BiTeSe [C2/m, No. 12]; PBEsol0; theoretical band gap 1.2 eV
orthorhombic SnS [Pnma, No. 62], under uniaxial strain of -2.25% in the [010] direction, other dimensions fixed; r2SCAN meta-GGA (remark: without LO-TO splitting); highest-frequency Γ mode without LO–TO splitting 294 cm^-1
NiCo2Ga3 [P4/mmm, No. 123]; PET-OMat-S (machine-learned potential) (remark: without LO-TO splitting); highest-frequency Γ mode without LO–TO splitting 234 cm^-1
ZrRuAl [Cmcm, No. 63]; r2SCAN+SOC; E_form -0.7 eV atom⁻¹
WMnIrRh [I-4m2]; PET-OMat-S (machine-learned potential) (remark: not the ground state); lowest zone-center optical phonon frequency (negative if imaginary) 123.8 cm^-1
Nb2Al3 [P4/m]; r2SCAN meta-GGA; cell volume per atom 16 A^3/atom
Rh2Ru [Immm, No. 71]; r2SCAN meta-GGA; E_form 0.0 eV atom⁻¹
RhPt2Sn [P4/mmm, No. 123]; WC; DOS within ~0.2 eV of E_F 0.637 states/eV per atom; mean Fermi velocity ⟨v_F⟩ 3.008 10⁵ m/s